According to r2SCAN meta-GGA, SnS (P2_13) has a density ρ of 4.52 g/cc, an energy above the convex hull of competing phases of 38 meV/atom and a cohesive energy (E_coh) of 3.53 eV per atom. Experiment gives SnS (Pnma) a cohesive energy of 682 kJ/mol, or 3.53 eV per atom (heats of formation). Experiment gives SnS (herzenbergite, Pnma) a density of 5.2 g/cm³ (from X-ray cell).

According to r2SCAN+rVV10, demicheleite-(Cl) (BiSCl) has a density ρ of 6.10 g/cc, an energy above the convex hull of competing phases of -41 meV/atom and a cohesive energy (E_coh) of 3.15 eV per atom. In the lab, it shows a density of 6.04 g/cm³ (298 K, X-ray).

At the r2SCAN meta-GGA level, filled skutterudite SrOs4Sb12 shows a density ρ of 9.28 g/cc, an energy above the convex hull of competing phases of -17 meV/atom, a cohesive energy (E_coh) of 4.02 eV per atom and a N(EF) of 0.87 per eV per atom.

According to r2SCAN meta-GGA, Ba4Ta2WO12 (R-3m) has a density ρ of 7.80 g/cc, an energy above the convex hull of competing phases of 32 meV/atom and a cohesive energy (E_coh) of 6.62 eV per atom.